DFT results

K2BrCl (space group P4/mmm) by PBE0@PBE → theoretical min. direct gap 6.460 eV
Na3AsP2H18 (space group P-3m1) by HSE06 → theoretical min. direct gap 1.548 eV
Bi2SbTe3 (space group P3m1) by LDA (remark: doubtful: the gap is so narrow that the bands may be crossed or inverted) → theoretical min. direct gap 0.109 eV
Hf2N2Se (space group P-3m1), keeping the Hf2N2S lattice by HSE06 → theoretical min. direct gap 2.753 eV